Compound	Space group	Theory	r2SCAN gap with SOC [eV]
In2ZnCu2S5	Cm, monoclinic	r2SCAN with spin–orbit coupling	0.31